First-principles data

Task: estimate the transition-state theory on PBEsol with r²SCAN+rVV10's prefactor result for a single Mg adatom at a square-microfacet (A-type) step on the Al(111) surface (remark: the same calculation in r2SCAN+rVV10 missed its lab check on barriers).
Answer: k_edge per path for hopping along the step foot (T = 25 °C) 2.3e+09 s⁻¹, k_edge per path for hopping along the step foot (T = 100 °C) 1e+10 s⁻¹, k_edge per path for hopping along the step foot (T = 250 °C) 5.9e+10 s⁻¹ and k_edge per path for hopping along the step foot (T = 400 °C) 1.5e+11 s⁻¹

Task: estimate the transition-state theory on RPBE with r²SCAN+rVV10's prefactor result for a single Au adatom at a close-packed step of W(110) (remark: the same calculation in r2SCAN+rVV10 missed its lab check on barriers; the search for paths was incomplete; a saddle lies slightly off the traced path).
Answer: k_edge per path for hopping along the step foot (T = 25 °C) 4.6e+08 s⁻¹, k_edge per path for hopping along the step foot (T = 100 °C) 2.2e+09 s⁻¹, k_edge per path for hopping along the step foot (T = 250 °C) 1.3e+10 s⁻¹ and k_edge per path for hopping along the step foot (T = 400 °C) 3.5e+10 s⁻¹

Task: estimate the transition-state theory on r²SCAN+rVV10 with PBEsol's prefactor result for a single Co adatom at a close-packed step on vicinal Nb(110) (remark: this method missed its lab check on barriers; functionals disagree on its spin; the slab's magnetism may be an artefact).
Answer: k_edge per path for hopping along the step foot (T = 25 °C) 1.6e+06 s⁻¹, k_edge per path for hopping along the step foot (T = 100 °C) 2.8e+07 s⁻¹, k_edge per path for hopping along the step foot (T = 250 °C) 7.4e+08 s⁻¹ and k_edge per path for hopping along the step foot (T = 400 °C) 4.5e+09 s⁻¹

Q: What does transition-state theory on r²SCAN+rVV10 with RPBE's prefactor give for a single Fe adatom at an A step (with a square microfacet) of Ni(111) (remark: this method missed its lab check on barriers)?
A: The k_edge per path for hopping along the step foot (T = 25 °C) is 2.7e+06 s⁻¹, the k_edge per path for hopping along the step foot (T = 100 °C) is 4.8e+07 s⁻¹, the k_edge per path for hopping along the step foot (T = 250 °C) is 1.2e+09 s⁻¹ and the k_edge per path for hopping along the step foot (T = 400 °C) is 7.6e+09 s⁻¹.

Q: What does transition-state theory on RPBE with PBEsol's prefactor give for a single Fe adatom at a close-packed step on vicinal Ta(110) (remark: the same calculation in r2SCAN+rVV10 missed its lab check on barriers)?
A: The k_edge per path for hopping along the step foot (T = 25 °C) is 91000 s⁻¹, the k_edge per path for hopping along the step foot (T = 100 °C) is 2.8e+06 s⁻¹, the k_edge per path for hopping along the step foot (T = 250 °C) is 1.4e+08 s⁻¹ and the k_edge per path for hopping along the step foot (T = 400 °C) is 1.2e+09 s⁻¹.

Q: What does transition-state theory on PBEsol give for a single Hf adatom at a close-packed step on vicinal Rh(100) (remark: the same calculation in r2SCAN+rVV10 missed its lab check on barriers)?
A: The k_edge per path for hopping along the step foot (T = 25 °C) is 46 s⁻¹, the k_edge per path for hopping along the step foot (T = 100 °C) is 6700 s⁻¹, the k_edge per path for hopping along the step foot (T = 250 °C) is 1.9e+06 s⁻¹ and the k_edge per path for hopping along the step foot (T = 400 °C) is 4.5e+07 s⁻¹.

Q: What does transition-state theory on PBEsol give for a single Mg adatom at an A step (with a square microfacet) of Pd(111) (remark: the same calculation in r2SCAN+rVV10 missed its lab check on barriers)?
A: The k_edge per path for hopping along the step foot (T = 25 °C) is 2.1e+07 s⁻¹, the k_edge per path for hopping along the step foot (T = 100 °C) is 2.6e+08 s⁻¹, the k_edge per path for hopping along the step foot (T = 250 °C) is 4.4e+09 s⁻¹ and the k_edge per path for hopping along the step foot (T = 400 °C) is 2.1e+10 s⁻¹.

Task: estimate the transition-state theory on RPBE with r²SCAN+rVV10's prefactor result for a single Cu adatom at a close-packed step on Cu(100) with Ge in every other edge site (remark: the same calculation in r2SCAN+rVV10 missed its lab check on barriers; the added element's arrangement is assumed).
Answer: k_edge per path for hopping along the step foot (T = 25 °C) 1.1e+07 s⁻¹, k_edge per path for hopping along the step foot (T = 100 °C) 1.4e+08 s⁻¹, k_edge per path for hopping along the step foot (T = 250 °C) 2.6e+09 s⁻¹ and k_edge per path for hopping along the step foot (T = 400 °C) 1.3e+10 s⁻¹

Task: estimate the transition-state theory on r²SCAN+rVV10 result for a single Ti adatom at a close-packed step on vicinal Ag(100) (remark: this method missed its lab check on barriers; the adatom is metastable, as it's lower once it enters or rearranges the surface).
Answer: k_edge per path for hopping along the step foot (T = 25 °C) 1.7e+07 s⁻¹, k_edge per path for hopping along the step foot (T = 100 °C) 2e+08 s⁻¹, k_edge per path for hopping along the step foot (T = 250 °C) 3.1e+09 s⁻¹ and k_edge per path for hopping along the step foot (T = 400 °C) 1.5e+10 s⁻¹

Task: estimate the transition-state theory on PBEsol result for one Mn adatom at the triangular-microfaceted B step of the Hf(0001) surface (remark: the same calculation in r2SCAN+rVV10 missed its lab check on barriers; functionals disagree on its spin; only a scale, as the barrier is under 3 kT).
Answer: k_edge per path for hopping along the step foot (T = 25 °C) 5e+11 s⁻¹, k_edge per path for hopping along the step foot (T = 100 °C) 7.2e+11 s⁻¹, k_edge per path for hopping along the step foot (T = 250 °C) 1.1e+12 s⁻¹ and k_edge per path for hopping along the step foot (T = 400 °C) 1.4e+12 s⁻¹

Q: What does transition-state theory on PBEsol with r²SCAN+rVV10's prefactor give for a single Ta adatom at a B step (with a triangular microfacet) of Ir(111) (remark: the same calculation in r2SCAN+rVV10 missed its lab check on barriers)?
A: The k_edge per path for hopping along the step foot (T = 25 °C) is 0.0032 s⁻¹, the k_edge per path for hopping along the step foot (T = 100 °C) is 2.8 s⁻¹, the k_edge per path for hopping along the step foot (T = 250 °C) is 6400 s⁻¹ and the k_edge per path for hopping along the step foot (T = 400 °C) is 470000 s⁻¹.

Task: estimate the transition-state theory on PBEsol with r²SCAN+rVV10's prefactor result for a single Ti adatom at a close-packed step on vicinal Au(100) (remark: the same calculation in r2SCAN+rVV10 missed its lab check on barriers; the adatom is metastable, as it's lower once it enters or rearranges the surface).
Answer: k_edge per path for hopping along the step foot (T = 25 °C) 60 s⁻¹, k_edge per path for hopping along the step foot (T = 100 °C) 9100 s⁻¹, k_edge per path for hopping along the step foot (T = 250 °C) 2.8e+06 s⁻¹ and k_edge per path for hopping along the step foot (T = 400 °C) 6.7e+07 s⁻¹

Task: estimate the transition-state theory on PBEsol result for a single Rh adatom at a square-microfacet (A-type) step on the Pt(111) surface (remark: the same calculation in r2SCAN+rVV10 missed its lab check on barriers; functionals disagree on its spin).
Answer: k_edge per path for hopping along the step foot (T = 25 °C) 0.00077 s⁻¹, k_edge per path for hopping along the step foot (T = 100 °C) 1.2 s⁻¹, k_edge per path for hopping along the step foot (T = 250 °C) 5000 s⁻¹ and k_edge per path for hopping along the step foot (T = 400 °C) 510000 s⁻¹

Task: estimate the transition-state theory on r²SCAN+rVV10 with PBEsol's prefactor result for a single Ir adatom at a B step (with a triangular microfacet) of Zr(0001) (remark: this method missed its lab check on barriers; the slab's magnetism may be an artefact; only a scale, as the barrier is under 3 kT).
Answer: k_edge per path for hopping along the step foot (T = 400 °C) 1.3e+11 s⁻¹

Task: estimate the transition-state theory on RPBE with PBEsol's prefactor result for one In adatom at the triangular-microfaceted B step of the Ru(0001) surface (remark: the same calculation in r2SCAN+rVV10 missed its lab check on barriers).
Answer: k_edge per path for hopping along the step foot (T = 25 °C) 1.6e+08 s⁻¹, k_edge per path for hopping along the step foot (T = 100 °C) 1e+09 s⁻¹, k_edge per path for hopping along the step foot (T = 250 °C) 8.5e+09 s⁻¹ and k_edge per path for hopping along the step foot (T = 400 °C) 2.8e+10 s⁻¹

Q: What does transition-state theory on RPBE with r²SCAN+rVV10's prefactor give for a single Zn adatom at a square-microfacet (A-type) step on the Re(0001) surface (remark: the same calculation in r2SCAN+rVV10 missed its lab check on barriers)?
A: The k_edge per path for hopping along the step foot (T = 25 °C) is 600000 s⁻¹, the k_edge per path for hopping along the step foot (T = 100 °C) is 1.5e+07 s⁻¹, the k_edge per path for hopping along the step foot (T = 250 °C) is 6e+08 s⁻¹ and the k_edge per path for hopping along the step foot (T = 400 °C) is 4.6e+09 s⁻¹.